Compound  System  Theory  Remark  Result
isolated slab with 2 metal-atom layers built from bulk ferroelectric Pca21 Hf$_{0.5}$Zr$_{0.5}$O$_2$ in the (111) orientation  polar axis [001], Hf planes alternating with Zr planes, O → 2 F substitution at a coverage of 4 per 45 Å² on each surface  one-shot HSE06 on r²SCAN+rVV10 orbitals and geometries  this method missed its lab check; it may have no barrier to the lower form; only metastable; the k-mesh can miss a band edge  ionisation energy (from the bulk band edge, polarization's positive face) 10.48 eV; ionisation energy (from the bulk band edge, polarization's negative face) 10.91 eV
isolated slab with 6 metal-atom layers built from bulk ferroelectric Pca21 HfO$_2$ in the (010) orientation  polar axis along c, 2 O replaced by NH on each surface per 26 Å² cell  r²SCAN+rVV10  the same calculation in HSE06 missed its lab check; sensitive to the arrangement of H; the k-mesh can miss a band edge  ionisation energy (from the bulk band edge, mean of both faces) 5.97 eV